gaseous WSCl3⁻, triplet, anion of: trichlorosulfidotungsten / ωB97M-V//ωB97X-D3(BJ) (remark: the singlet is spin-contaminated, so the true gap is probably about twice this) / electronic energy of the singlet relative to the triplet 0.28 eV
Ta (Im-3m, no. 229), Ru on Ta's site at the 1/2⟨111⟩ screw dislocation, Burgers vector 1/2⟨111⟩, line along ⟨111⟩, one defect per 8.5 Å of line / DFT-PBEsol (remark: the same calculation in r2SCAN missed its lab check; only the best place tried, as it's hardly bound or is repelled) / binding energy to the dislocation (positive if they attract) -0.04 eV
amorphous In-Ga oxide (In:Ga = 3:1), O atom (bonded to 4 In at 2.13 to 2.32 Å), defect-free, quenched sample 1 / DFT (r2SCAN) (remark: such values missed their lab check; a learned potential made the glass) / quadrupole coupling C_Q of ¹⁷O -2.02 MHz / field-gradient asymmetry η 0.36
monoclinic ZrO2, Te replacing O (TeO), on the O site with 4 Zr neighbours at a mean 2.21 Å, net spin 1 μB at charge +5 and 0 μB at charge +4, in a metastable form at charge +5 / hybrid DFT (HSE06) (remark: it has rearranged away from the named sites; one charge is never the lowest (negative U); an unsure charge correction; such values missed their lab check) / emission width at 0 K (electron capture at charge +5) 0.51 eV
gas-phase fragmentation of the WFCl4⁻ anion to WFCl3⁻ and atomic chlorine / ωB97M-V//ωB97X-D3(BJ) (remark: not checked against measurements) / dissociation energy at 0 K 4.03 eV
clean NiSi(010) slab (Miller indices referred to the Pnma cell with b shortest), C atom (bonded to 3 H and N; one of 6 alike) of intact adsorbed SiH(NMe2)3, coverage 0.89 per nm² / r2SCAN on r2SCAN+rVV10 geometries (remark: the thin slab distorts; the surface is metastable, as it has a lower form; at best metastable, as a reacted form is lower; the hole is probably overscreened in this small cell; a charge-transfer final state, so the main line may lie higher) / Bader charge of C (with the core hole, counting its charge) -0.79 e / adsorbate's gain of Bader electrons with the core hole (which overstates the charge transfer) 0.61
atomic O on the Pt(111) surface, 2.1 O atoms/nm², most stable site / rev-vdW-DF2 / largest displacement of a host atom 0.10 Å / strain energy of the host lattice 0.19 eV
inverse spinel SnZn2O4 (P4_122, no. 91), Gd replacing Zn (GdZn), on the 4c site with 4 O neighbours at a mean 1.99 Å / HSE06 + a hydrogenic model with r2SCAN's band mass (remark: the host's gap may be too narrow; this method missed its lab check; 4f levels left out) / transition level above valence band (+1/0) 3.30 eV / transition level below conduction band (+1/0) 0.03 eV
non-crystalline In–Ga–Zn oxide with [In]:[Ga]:[Zn] = 1:3:2, O atom (neighbours Ga at 1.92 Å (which has 4 O), Ga at 1.97 Å (4 O), In at 2.18 Å (5 O); 2.51 Å from the defect) at an O vacancy (charge +2; the missing O was bonded to 1 In and 2 Ga; nearest metals Ga at 2.3 Å, In at 2.3 Å, Ga at 2.8 Å, Ga at 3.2 Å and Ga at 3.2 Å) / LAK ΔSCF on r2SCAN geometries (remark: not checked against measurements; a learned potential made the glass; without the cell's charged background, about 0.2 eV higher per unit of positive charge) / core-level O 1s binding-energy shift (relative to its element's mean in the defect-free film) 0.56 eV
an extra Ru atom in hydrogenated amorphous carbon (a-C:H) with 36% H, mean over cells' lowest sites / DFT (r2SCAN) (remark: not checked against measurements; the glass is a bond-switching model) / transition level above valence band (+1/0) 0.62 eV / transition level above valence band (0/-1) 1.99 eV
V_O near the interface of SiO2 on Si0.75Ge0.25(001), Si0.75Ge0.25 lattice-matched in plane to Si, 4.5 Å into the amorphous SiO2 from interface 2, at a site bonded to 2 Si / hybrid DFT (HSE06) (remark: one site in one model; one charge is only metastable; this method missed its lab check) / transition level above valence band of Si0.75Ge0.25 (+1/0) -2.13 eV / transition level below conduction band of Si0.75Ge0.25 (+1/0) 3.05 eV / transition level above valence band of amorphous SiO2 (+1/0) 1.99 eV / transition level below conduction band of amorphous SiO2 (+1/0) 5.48 eV
the reaction Ru(acac)* → Ru(CH3C(O)CHC(CH2)O)* + H* on Ru(10-11), acac: acetylacetonate / harmonic transition-state theory on RPBE//rev-vdW-DF2 (remark: close to its periodic image, so may depend on the cell's size; the barrier may be too low, as DFT didn't follow the whole path) / log10 of the forward rate constant in s⁻¹ (200 °C) 8.3 / log10 of the forward rate constant in s⁻¹ (300 °C) 9.1 / log10 of the forward rate constant in s⁻¹ (400 °C) 9.6 / log10 of the backward rate constant in s⁻¹ (300 °C, per site at unit coverages) 5.1
gas-phase dissociation InMe2Cl⁻ → InMe2⁻ + Cl / ωB97M-V//ωB97X-D3(BJ) (remark: not checked against measurements) / dissociation energy at 0 K 3.95 eV
Rh(acac)3 adsorbed on Rh(111), acac: acetylacetonate / rev-vdW-DF2 / shortest bond from adsorbate C to surface Rh 2.15 Å / shortest bond from adsorbate O to surface Rh 2.03 Å / longest C-C bond length within the adsorbate 1.52 Å / longest Rh-O bond length within the adsorbate 2.08 Å / longest C-O bond length within the adsorbate 1.41 Å
one Co atom on a perfect, vacancy-free 1H-NbS2 ML sheet (freestanding) / RPBE on rev-vdW-DF2 geometries (remark: the same calculation in r2SCAN+rVV10 missed its lab check) / binding energy (at its deepest site, against the free atom, positive if bound) 3.69 eV / energy relative to the free atom (at the transition state for passing through) -1.54 eV
the reaction CHNH* → HCN* + H* on Si/Ti-terminated C54-TiSi2(131) (axes a < b < c) / harmonic transition-state theory on r2SCAN+rVV10//rev-vdW-DF2 (remark: the same calculation in rev-vdW-DF2 missed its lab check on barriers; the surface itself rearranges) / log10 of the backward rate constant in s⁻¹ (300 °C, per site at unit coverages) 7.1
overlayer of N(CH3)2 on Si-terminated TaSi2(10-12), 1.53 nm² cell / rev-vdW-DF2 (remark: not checked against measurements; the surface itself rearranges) / mean formation energy per adsorbate (4.6 per nm², against CH4(g), NH3(g) and H2(g)) 1.09 eV / mean formation energy per adsorbate (5.2 per nm², against CH4(g), NH3(g) and H2(g)) 1.27 eV / mean formation energy per adsorbate (5.9 per nm², against CH4(g), NH3(g) and H2(g)) 1.50 eV
cleavage of free MoS2⁺ into MoS and S with the charge retained on the S fragment / ωB97M-V//ωB97X-D3(BJ) (remark: not checked against measurements) / dissociation energy at 0 K 6.76 eV
O-deficient, Gd-doped monoclinic ZrO2 (P21/c), 6.25% of cation sites holding Gd and 1.56% of O sites empty for charge neutrality, clamped to the polar phase's (001) plane at +2% biaxial strain, in its own lowest orientation, one quasi-random Zr30Gd2O63 cell / DFT (r2SCAN) (remark: not checked against measurements; 4f levels left out) / theoretical band gap (counting any defect levels) 4.13 eV
amorphous In-Zn oxide (In:Zn = 1:2), In atom (neighbours O at 2.03, 2.08, 2.13 and 2.14 Å; nearest metal Zn at 2.94 Å; 2.15 Å from the defect) at an O vacancy (charge +2; the missing O was bonded to 4 In; nearest metals In at 2.1 Å, In at 2.2 Å, In at 2.4 Å, In at 2.8 Å and Zn at 3.0 Å) / DFT (r2SCAN) (remark: such values missed their lab check, which had only other elements; a learned potential made the glass; includes a lasting rearrangement of the glass; the sign means little, as η is near 1) / quadrupole coupling C_Q of ¹¹⁵In -193 MHz / field-gradient asymmetry η 0.89
α-cristobalite SiO2(101) with 4.9 single Si-OH groups per nm², reaction O-Hf(MeCp)2(OMe)* → O-HfH(MeCp)2* + H2C=O (β-hydride elimination; following O-H* + Hf(MeCp)2Me(OMe) → O-Hf(MeCp)2(OMe)* + CH4; the grafted Hf is bonded to one O of the surface), 1.63 nm² cell / r2SCAN+rVV10 / Hf-H distance at the transition state (a bond that the reaction forms) 1.93 Å / C-H distance at the transition state (a bond that the reaction breaks) 1.87 Å / Hf-O distance at the transition state (a bond that the reaction breaks) 2.89 Å / lower bound on the transition state's imaginary frequency 141 cm-1
CH3CHCHC(CH3)O adsorbed on the Al-terminated θ-CuAl2(001) surface / optB88-vdW//rev-vdW-DF2 (remark: the same calculation in rev-vdW-DF2 missed its lab check) / adsorption energy (negative if bound) -2.46 eV / formation energy (against CH4(g), H2O(g) and H2(g)) 2.85 eV
CuCl2(001), reaction Cu* + en(g) → Cu(en)* (en = ethylenediamine) at a top Cu atom (originally bonded to 4 Cl), 1.67 nm² cell / HSE06-D3(BJ)//r2SCAN+rVV10 (remark: not checked against measurements; a lower magnetic state may exist; its electronic state is in doubt) / reaction energy of the ligand's uptake -0.89 eV
HfO2 in the tetragonal P42/nmc structure with Yb replacing 6.25% of the cations, charge-balanced by vacancies on 1.56% of the O sites, stress-free, one quasi-random Hf30Yb2O63 cell / DFT (LDA) (remark: the same calculation in r2SCAN+rVV10 missed its lab check) / energy relative to the polar Pca21 phase 28.8 meV per formula unit